PBEsol predicts that HfTa4Ir5 (P4/mmm, No. 123) has an elastic constant C33 of 466.8 GPa, an elastic constant C44 of 118.2 GPa, a Poisson's ratio (Hill average) of 0.340, a longitudinal speed of sound in a polycrystal of 4.628 km/s, a transverse speed of sound in a polycrystal of 2.278 km/s and an elastic Debye temperature of 303.2 K.
PBEsol gives a (1 1 0)-oriented surface of Rh3CoGa4 (P4/mmm, No. 123) (film thickness 4.2 Å) a surface energy of 1.7 J/m².
HSE06 predicts that Mn3Co (P6_3/mmc, No. 194) has a density of states within about 0.2 eV of the Fermi level of 0.800 states/eV per atom.
r2SCAN gives a (0001) film of BaMo3Te3 (about 11 Å thick, with Tl for the outermost Ba) a work function of 3.6 eV.
AM05 gives a Sb atom occupying a Se lattice site (SbSe) (site 2 of 2) in Pb8SSe6Te (Cmmm, No. 65) (site fraction 1/12) (remark: doubtful) a net spin moment of the cell of 0.001 μB and a largest spin moment on one atom of 0.000 μB.
optB88-vdW predicts that a Bi atom occupying a Ta lattice site (BiTa) in TaWN2 (Cmc2_1, No. 36) (site fraction 1/8) has a density of states within about 0.4 eV of the Fermi level of 0.361 states/eV per atom.
r²SCAN+D3(BJ) predicts that Zr3Pt2Se10 (C2/m) has a hole mass (harmonic mean over directions) of 0.572 m_e.
HSE06 gives an I atom occupying a Cl lattice site (ICl) (site 2 of 3) in K2MnHgCl6 (P-1, No. 2) (site fraction 1/18) (remark: not the ground state) a net spin moment of the cell of 15 μB and a largest spin moment on one atom of 4.567 μB.
r²SCAN+SOC gives a La atom occupying a Zr lattice site (LaZr) in Al4Zr2C5 (R-3m, No. 166) (site fraction 1/8) a substitution energy of 3.9 eV.
r2SCAN gives Cd3ZnS4 (Cc, No. 9) a lattice constant a of 14.10 Å, a lattice constant b of 8.143 Å and a lattice constant c of 7.026 Å.
PBEsol predicts that a P atom occupying a N lattice site (PN) in Sr4N2BrI (R-3m, No. 166) (site fraction 1/8) has a substitution energy of -0.3 eV.
v2-sregTM predicts that a Cd atom occupying a Mg lattice site (CdMg) in Mg2Fe3Sn (R-3m, No. 166) (site fraction 1/8) has a density of states within about 0.4 eV of the Fermi level of 0.790 states/eV per atom, a spin polarisation near the Fermi level of -47.28 %, a net spin moment of the cell of 24.78 μB and a largest spin moment on one atom of 2.219 μB.